Calculated properties

tetragonal HfTaC2 (space group P-4m2) was studied in GGA-PBEsol, where its calculated band gap equals 0.00 eV.

Experimentally, bulk CdO (rocksalt, Fm-3m) has a band gap of 0.84 eV (300 K, indirect). The (110) face of B1 cadmium(II) oxide (5.0 Å thick) was studied in GGA-PBEsol, where its calculated band gap equals 0.00 eV.